DD-RSH-CAM run on ordered Mg0.25Zn0.75Se in P-43m, cubic, Sb_Se, atomically ordered alloy (remark: this method missed its lab check) finished: (0/−) thermodynamic transition level above the valence band edge = 1.67 eV, (0/−) thermodynamic transition level below the conduction band edge = 1.70 eV
r²SCAN on r²SCAN+rVV10 geometries run on a free-standing (110) film of 6 cation layers cut from rutile (P42/mnm) TiO2, 2×1 cell, bare, doped with 1 Y for Ti and 1 interstitial H per 38 Å² cell, dopants in the second cation layer (remark: not checked against measurements) finished: solution energy (taking up bixbyite Y2O3 and H2O and giving off rutile TiO2) = 0.626 eV per Y, change in vacuum-level offset upon doping (face nearer the dopants minus far face) = 0.20 eV
r²SCAN+rVV10 on r²SCAN geometries run on extra Co atom in borophosphosilicate glass at a 3:2:14 ratio of B to P to Si, midgap Fermi level (remark: not checked against measurements; the glass is a bond-switching model) finished: charge state with the lowest formation energy = 1 e
r2SCAN run on S in the Σ11 (113) symmetric grain boundary with a [1-10] tilt axis in bcc Mo, with 1.01 solute atoms per square nanometre (remark: this method missed its lab check) finished: most negative segregation energy among the sites, from the most stable site in bulk Mo (negative = attractive) = -2.78 eV
RPBE run on interfacial Ge in the Mo(110)/Si3N4(0001) coincidence interface (beta polymorph of Si3N4), 1 solute per 1.05 nm², 15:2 surface unit cell match, twist angle 19.5°, Si3N4 strain 3.6% and 1.5% (remark: the same calculation in r2SCAN missed its lab check; an idealized interface, with no sites tried inside the Si3N4; the fracture surfaces are metastable; the parted face has a broken bond, near which the guest sits; includes a transfer of charge that parted faces wouldn't have) finished: Rice-Wang ΔW_sep per solute, solute retained on the cleaved Si3N4 surface (< 0 embrittling) = -0.49 eV
HSE06 run on luzonite Ga0.75Al0.25As, Cu_Al, atomically ordered alloy (remark: this method missed its lab check) finished: maximum stable charge state, q_max = 0.00 e, lower limit of the stable charge states = -2 e
rev-vdW-DF2 run on SiO2(101) (α-cristobalite, 4.9 single silanols/nm²), band of the Mo-O stretch of OH bonded to Mo (mixed with the torsion of OH bonded to Mo; 2 modes per cell) at the reacting site after the step O-MoOCl3* + H2O → O-MoOCl2(OH)* + HCl (earlier: MoOCl4 binds at O-H and loses Cl as HCl), cell area 1.6 nm² (remark: the product may have lower forms) finished: mean internuclear distance r of the bonds taking part in the stretch = 1.836 Å
PBE0-D3(BJ)/SMD//B3LYP-D4 run on aqueous-phase Si-N cleavage by HF + H3PO4 in Si(OH)3-NHSi(OH)3 (SiN cluster model), associative mechanism, 3 additional explicit waters, preformed etchant complex at 1 mol/L (remark: this method missed its lab check; in ωB97M-V/SMD it lies below a neighboring minimum, so is no barrier from that side) finished: free energy of activation from the separated reactants to the first transition state at 25 °C (Si–F bond formation with 2 hydrogen transfers) = 24.9 kJ/mol
r²SCAN+rVV10 run on M-phase (P21/c) Hf0.5Zr0.5O2 (-111) film with 6 layers of metal ions and vacuum on both sides, Hf/Zr alternating planes, bare surfaces, 1 Ba_Hf and 1 V_O per 44 Å² cell, dopants in the central layers (remark: not checked against measurements) finished: incorporation energy per Ba dopant from rocksalt BaO, with monoclinic HfO2 as by-product = 1.937 eV per Ba, abs. change in face-to-face E_vac offset (doped vs. undoped) = 0.27 eV
harmonic transition-state theory on optB88-vdW//rev-vdW-DF2 run on reaction Si3H8* → SiH3SiH2* + SiH3* on Si-terminated tetragonal MoSi2(112) precovered with 8.1 Cl per nm², surface cell area 1.24 nm² (remark: the same calculation in rev-vdW-DF2 missed its lab check on clean surfaces' barriers; the surface itself rearranges; the layer rearranges into a higher form than its reference, and a lower one may exist; the layer has a lower arrangement that the search missed; may include a further rebuilding of the surface; DFT didn't follow the whole path) finished: common logarithm of the rate constant of the back reaction in s⁻¹ per site, at 300 °C and unit coverages = -4.8
HSE06 run on HfZrO4 in Pc, Si on Hf's site next to W on Hf's site, polar orthorhombic phase, Hf and Zr in alternate (001) planes, charge 0, spin 1, about C1 symmetry, nucleus: Zr with 7 O at 2.11 to 2.30 Å, 3.36 Å from the atom with the most spin (remark: hardly checked against measurements for such a metal; the isotropic part is numerically unsure by about 3 MHz; the isotropic part lacks core polarization) finished: A(⁹¹Zr) principal value (smallest in magnitude) = -4.75 MHz, zirconium-91 principal hyperfine coupling (intermediate in magnitude) = -5.52 MHz, zirconium-91 principal hyperfine coupling (largest in magnitude) = -6.64 MHz
RPBE on rescaled r²SCAN geometries run on Al2Au in Fm-3m, cubic, suspended 0.83 nm diameter [100]-oriented nanowire, 18 atoms per unit cell, composition Al12Au6 (remark: not checked against measurements) finished: E − E_bulk per atom at 0 K = 0.642 eV per atom, energy relative to bulk, normalised to the nominal surface area (T = 0 K) = 1.15 J/m²